DFT results

transition-state theory on optB88-vdW//r²SCAN+rVV10 predicts that the reaction [C4H9S]* + HfCl4 → Cl* + [C4H9S]HfCl3 at a full inhibitor layer of butanethiol (bound by BuSH → C4H9S* + ½ H2; 5.6 per nm²), less one molecule per cell, on bare TiN(100) (1.78 nm² cell, gas at 10 Pa) (remark: not checked against measurements; from a constrained structure, not a true saddle; in the adsorbed product the ligand only bridges to the surface; other bonds change too; the constraint may raise the top; the products lie above the transition state; the reference layer relaxed to a lower form; with estimated vibrations) has a base-10 logarithm of the reverse rate coefficient in s⁻¹ at 250 °C of 8.6.
transition-state theory on rev-vdW-DF2//r²SCAN+rVV10 gives the reaction [C2H5O]* + Hf(OtBu)4 → OtBu* + [C2H5O]Hf(OtBu)3 (Hf(OtBu)4 = tetrakis(tert-butoxo)hafnium) at a full inhibitor layer of ethanol (bound by EtOH + OH* → C2H5O* + H2O; 5.9 per nm²) on amorphous HfO₂ with 6.7 OH/nm² (1.19 nm² surface unit cell, gas-phase pressure of 10 Pa) (remark: not checked against measurements; from a constrained structure, not a true saddle; in the adsorbed product the ligand only bridges to the surface; one patch of a glass that a learned potential made; the constraint may raise the top; with estimated vibrations) a base-10 logarithm of the reverse rate coefficient in s⁻¹ at 250 °C of 9.0.